Simulation summary

HSE06 hybrid DFT gives a W-on-Hf substitution paired with a Mg-on-Hf substitution (WHf–MgHf) in HfO₄Zr in Pc (polar orthorhombic phase, Hf and Zr in alternate (001) planes, charge -2, spin 1, about C1 symmetry, nucleus: O with 1 W at 2.09 Å, 2 Zr at 2.16 to 2.25 Å and 1 Hf at 2.24 Å, 2.09 Å from the atom with the most spin) a ¹⁷O HFC principal value A_ii (lowest in magnitude) of 0.69 MHz, a ¹⁷O principal hyperfine coupling constant (middle by magnitude) of -1.74 MHz, a ¹⁷O A-tensor eigenvalue of largest magnitude of 5.30 MHz and a core contribution to the ¹⁷O Fermi contact term of 1.30 MHz.

HSE06 hybrid DFT predicts that substitutional Hg (HgC) in diamond (C) (charge 0, spin 1, about C2v symmetry, nucleus: C with 3 C at 1.47 to 1.51 Å and 1 Hg at 1.91 Å, 3.14 Å from the atom with the most spin, mean of 2 alike) has an A_iso(¹³C) of 5.81 MHz, a ¹³C anisotropic hyperfine parameter b (A∥ = a + 2b) of 7.98 MHz, a net spin within the atom's Voronoi cell of 0.135 electrons, a s contribution to the site's PAW-sphere spin magnetisation of 0.004 electrons and a p-orbital spin population in the atom's PAW sphere of 0.088 electrons.

binary-encounter-Bethe (BEB) theory on G0W0 levels//ωB97X-D3(BJ) gives gaseous FeS2 (name: iron disulfide) (remark: not checked against measurements; a ground state's spin is unsure; spin-contaminated) an electron collisional ionisation rate coefficient in a Maxwellian plasma with kT_e = 2 eV of 4.6e-16 m³/s, an electron collisional ionisation rate coefficient in a Maxwellian plasma with kT_e = 3 eV of 3.5e-15 m³/s, an electron collisional ionisation rate coefficient in a Maxwellian plasma with kT_e = 5 eV of 2e-14 m³/s and an electron collisional ionisation rate coefficient in a Maxwellian plasma with kT_e = 10 eV of 9.3e-14 m³/s.

r2SCAN ΔSCF predicts that an O atom (neighbours Ga at 1.79 Å (which has 4 O), Zn at 1.94 Å (4 O), In at 2.23 Å (4 O); 3.48 Å from the defect) at an O vacancy holding one H (charge -1; as H on metal; the missing O was bonded to 2 In, 1 Ga and 1 Zn; nearest metals Ga at 1.8 Å, In at 2.1 Å, In at 2.2 Å, Zn at 2.2 Å and In at 3.5 Å) in amorphous oxide with a metal composition of In:Ga:Zn = 5:1:3 (remark: not checked against measurements; a learned potential made the glass; it may ionize in a larger cell; metals trap two of the electrons, and in HSE06 such forms are almost never as stable as charge +1; without the cell's charged background, about 0.2 eV higher per unit of positive charge) has a ΔE_B(O 1s) with respect to the pristine-film O average of -0.33 eV.

RPBE//rev-vdW-DF2 gives CH₃CC on Si-precovered (14.4 Si/nm²) Ru/Si-terminated CsCl-type RuSi(110) (0.97 nm² cell) (remark: the same calculation in rev-vdW-DF2 missed its lab check on clean surfaces) an E_f (vs. CH₄(g), H₂(g)) of 4.70 eV and an adsorption energy relative to that on the clean surface (positive = destabilized) of 0.16 eV.

r2SCAN ΔSCF on r2SCAN+rVV10 geometries predicts that a C atom (in C2H8NOTi; bonded to 3 H and N; one of 2 alike) of the adsorbed product of the step (O)2Ti(NMe2)2* + H2O → (O)2Ti(NMe2)(OH)* + HNMe2 (earlier: Ti(NMe2)4 binds at O-H and loses NMe2 as HNMe2, then the grafted group loses NMe2 as HNMe2 to another O-H) on TiO₂(001) (anatase, hydroxylated, terminal OH at 4.7 nm⁻²) (coverage 0.78 per nm²) (remark: not checked against measurements; the real surface's full reconstruction is left out; one NMe2 had taken a further hydrogen beforehand, which the equation doesn't show; the product may have lower forms) has a ΔBE(C 1s) referenced to C with 3 H neighbors and one N neighbor in gaseous Ti(NMe2)4, 8-atom average of 1.32 eV, an initial-state part of the C 1s shift (relative to C bonded to 3 H and N in gaseous Ti(NMe2)4, a mean over 8 such atoms) of 2.02 eV and a final-state (screening) part of the C 1s shift (relative to C bonded to 3 H and N in gaseous Ti(NMe2)4, a mean over 8 such atoms) of -0.70 eV.

HSE06 hybrid DFT predicts that Nb on Zr's site next to interstitial H in monoclinic ZrO2 in P21/c (charge -1, spin 1/2, about C1 symmetry, nucleus: O with 3 Zr at 2.15 to 2.20 Å, 1 H at 2.26 Å and 1 Nb at 2.26 Å, 2.26 Å from the atom with the most spin) (remark: the sign means little, as η is near 1) has an oxygen-17 quadrupole coupling constant (QCC) of 0.90 MHz and a η_Q of 0.96.

HISS gives a vacant Al site (VAl) in rhombohedral perovskite AlLaO₃ (net spin 1 μB at charge 0 and 0 μB at charge -1) (remark: the same atoms are lower as another defect; one charge is never the lowest (negative U); such values missed their lab check) a vertical emission energy for radiative electron capture at charge state 0 of 2.77 eV, an E_abs for electron photoemission to the conduction band from q = -1 (vertical) of 6.11 eV and a vertical optical transition energy for hole ionization at q = 0 of 3.39 eV.